Calculated properties

a photovoltaic cell's simulation (drift-diffusion, with HSE06's gap and AMSET on r2SCAN's bands) run on ordered In₀.₇₅Al₀.₂₅P (P4̄3m) finished: PCE under a 638 nm laser = 0.00 %
a photovoltaic cell's simulation (drift-diffusion, with HSE06's gap and AMSET on r2SCAN's bands) run on half-Heusler PtTiGe (F4̄3m) finished: PCE under a 638 nm laser = 0.00 %
a photovoltaic cell's simulation (drift-diffusion, with HSE06's gap and AMSET on r2SCAN's bands) run on Cu₂Y₃CsTe₆ (C2/m) finished: PCE under a 638 nm laser = 18.6 %, FF under 638 nm laser irradiation = 71 %, short-circuit responsivity under a 638 nm laser = 491 mA/W, open-circuit photovoltage under laser excitation at 638 nm = 0.54 V